CH3 adsorbed on Si-terminated C54-TiSi2(111) precovered with 3.9 (Cp) per nm², 1.82 nm² cell by rev-vdW-DF2 (remark: the layer has a lower arrangement that the search missed) → q_ads (Bader) -0.62 e, ΔΦ (after minus before adsorption) -0.15 eV, highest-frequency harmonic mode of the adsorbate 3018 cm⁻¹
CO adsorbed on GaN(0001), with three Cl for every four top Ga atoms, coverage 0.95 per nm², intact by r²SCAN+rVV10 (remark: distant slab atoms move, so it may depend on the cell's size; the slab has an unscreened polarization field) → adsorbate net charge from Bader analysis 0.02 e, vacuum level shift upon adsorption 0.10 eV
CHC(CF3)O adsorbed on Rh(100) by rev-vdW-DF2 → q_ads (Bader) -0.71 e, adsorption-induced work function change at a coverage of one adsorbate per 1.16 nm² 0.20 eV, highest-frequency harmonic mode of the adsorbate 3017 cm⁻¹
Cu(P(CH3)3)Cp adsorbed on Al-terminated θ-CuAl2(001) precovered with 6.0 C2H5 per nm², 1.83 nm² cell by rev-vdW-DF2 (remark: the search may have missed a lower arrangement of the layer) → q_ads (Bader) 0.03 e, ΔΦ (after minus before adsorption) -0.03 eV, highest-frequency harmonic mode of the adsorbate 3150 cm⁻¹
MoF6 adsorbed on the Mo(321) surface precovered with 10.8 × 10^14 F atoms/cm², 1.11 nm² cell by rev-vdW-DF2 (remark: it may split as it lands) → q_ads (Bader) -0.79 e, ΔΦ (after minus before adsorption) 0.73 eV, highest-frequency harmonic mode of the adsorbate 704 cm⁻¹
atomic Cl on mixed-terminated (Al/Co) CoAl(110) precovered with 13.2 Al/nm², 0.91 nm² cell by rev-vdW-DF2 (remark: the surface itself rearranges) → q_ads (Bader) -0.90 e, ΔΦ (after minus before adsorption) -0.07 eV, highest-frequency harmonic mode of the adsorbate 204 cm⁻¹
atomic H on N-precovered Ir(111) (5.8 N/nm²), 1.03 nm² cell by rev-vdW-DF2 → q_ads (Bader) -0.05 e, ΔΦ (after minus before adsorption) -0.01 eV, highest-frequency harmonic mode of the adsorbate 2114 cm⁻¹
Al(CH3)2Cl2* on Al-terminated NiAl(100) by rev-vdW-DF2 (remark: some starts fell apart, so it may be short-lived) → q_ads (Bader) -0.98 e, adsorption-induced work function change at a coverage of one adsorbate per 1.0 nm² -0.10 eV, highest-frequency harmonic mode of the adsorbate 3012 cm⁻¹